First-principles data

vdW-DF2 predicts that a nanosheet of Si3H (chlorine replacing the outermost hydrogen) has an ionization energy of 5.97 eV.

SevenNet-l3i5 (machine-learned potential) gives the B3 titanium monocarbide(110) surface (slab thickness = 11.7 Å) an E_surf of 1.75 J/m^2. In the lab, TiC (Fm-3m) shows a mean surface energy of 1.19 J/m² (face).

DFT-PBE predicts that P_O (site 3 of 8) in trigonal CdZn3O4 (space group P3m1, trigonal) (sublattice concentration 1/24) has a net spin magnetic moment per cell of 1.081 μ_B and a largest single-site spin moment (m_max) of 0.272 μ_B.

DFT-PBEsol predicts that hexagonal SrAlSi (space group P-6m2, hexagonal) has an electronic density of states near the Fermi level (within about 0.2 eV) of 0.413 states/eV per atom and an average Fermi velocity of 5.805 10⁵ m/s.